Computed values

When Cs2HgS2 (I4/mmm) is calculated with G0W0 with spin-orbit coupling, the calculated band gap Eg is 4.13 eV. We ran r2SCAN+rVV10 on PbSn2Cl6 (Pnma) and found that its magnetization M is 0.00 Bohr magnetons per atom. When AcIF2 (R-3m) is calculated with DFT (PBEsol), the magnetization M is 0.00 Bohr magnetons per atom. When CaCu (Cmcm) is calculated with DFT (r2SCAN), the ρ(300 K) for 8 nm × 8 nm wire from r2SCAN is 12.1 micro-ohm cm. We ran DFT (PBEsol) on actinium oxychloride (P4/nmm) and found that its calculated direct band gap is 4.21 eV. When CsSn2Br5 (I4/mcm) is calculated with an optimally tuned hybrid (PBE-based), the optimally tuned αSR is 38.5 % and the quadratic spread of the Wannier function used to tune the functional is 2.40 Å². When CaGeI4 (P2_1/m) is calculated with r2SCAN+rVV10, the conduction-band density of states effective mass is 2.36 m_e, the electron effective mass in the lightest direction is 0.24 m_e, the m*e along the heaviest axis is 46.67 m_e, the energy of the next band above the CBM at the same k-point, relative to the CBM is 0.26 eV, the hole density-of-states effective mass is 5.12 m_e and the lowest hole effective mass in any crystal direction is 1.08 m_e. When K2LiBAs2 (Immm) is calculated with r2SCAN+rVV10, the magnetization M is 0.00 Bohr magnetons per atom. We ran the Bethe-Salpeter equation (on r2SCAN's bands) on Ca2CeO2F4 (P-3m1) and found that its lowest singlet exciton binding energy from the Bethe–Salpeter equation is 1.425 eV, its energy of the first bright exciton relative to the lowest singlet exciton is 117 meV, its first bright exciton's total oscillator strength is 0.73 per nm³ and its energy of the lowest singlet exciton relative to the lowest triplet is 193.3 meV. When silver trifluoride (P2_12_12_1) is calculated with r2SCAN+rVV10, the magnetization M is 0.00 Bohr magnetons per atom. We ran DFT (r2SCAN) on Ti5Al2C2N (R-3m) and found that its mass per unit volume is 4.28 g/cm³, its E_hull (compound itself excluded from the hull) is 7 meV atom⁻¹, its crystal binding energy relative to isolated atoms is 6.10 eV/atom and its N(EF) is 0.41 per eV per atom. We ran DFT (PBEsol) on half-Heusler MgNiBi and found that its 300 K nanowire resistivity for a square cross section 8 nm on a side is 21.0 micro-ohm cm. When TlTe2 (P-3m1) (wavelength: 532, thickness: 10) is calculated with PBEsol, for the best-conducting or the mean polarisation, the lowest plasmon energy ħω_p (highest-conductivity or averaged polarization) is 14.00 eV. When Ge3As2Te3 (R3m) is calculated with DFT (r2SCAN), the mass per unit volume is 5.82 g/cm³, the E_hull (compound itself excluded from the hull) is 68 meV atom⁻¹, the crystal binding energy relative to isolated atoms is 3.01 eV/atom and the N(EF) is 0.04 per eV per atom. When LaPt2Zn2 (I4/mmm) is calculated with DFT (PBEsol), the mean atomic volume is 18.9 A^3/atom. When HfRe2Si (Fm-3m) is calculated with DFT (r2SCAN), the width of the hyperbolic energy window is 0.00 eV, the chroma in the L*a*b* color space is 17, the L* value is 63, the a* value is 5, the color coordinate b* is -16 and the minimum principal-axis plasma energy ħω_p,min is 6.10 eV.